Computed values

1. orthorhombic NiNbTa in Fddd, (0 1 0) facet, 4.2 Å film: DFT-r2SCAN near-Fermi-level density of states (DOS, window half-width ≈ 0.2 eV) 1.356 states/eV per atom
2. K2NiF4-type calcium orthosilicate, Ta-on-Ca substitution (Ta_Ca), 1 in 10: DFT-r2SCAN (remark: doubtful: two programs disagree under PBEsol) maximum atom-resolved spin moment 1.413 μ_B
3. ZrIr in Cmcm: r2SCAN+SOC calculated band gap 0.00 eV
4. Ba2P7Br in P21/m, neutral P vacancy (site 3 of 5), 40-atom cell: DFT-r2SCAN total spin magnetic moment of the cell 1 μ_B, maximum atom-resolved spin moment 0.096 μ_B
5. orthorhombic WNb in Cmmm, (0 1 0) facet, 9.1 Å film: SevenNet-0 (machine-learned potential) E_surf 2.75 J m⁻²
6. tetragonal Ti3HfC2N2 in P4/mmm: DFT-r2SCAN length of lattice vector a 4.392 Å, lattice parameter c 4.342 Å
7. Co3Ti, slab model of the (0001) surface, about 8 Å thick: BEEF-vdW (remark: doubtful) net magnetization 0.72 μ_B/atom
8. tetragonal potassium manganese trichloride in P4/mbm, (1 0 0) facet, 10.3 Å film: SCAN+rVV10 (remark: not the ground state) ionisation energy 5.90 eV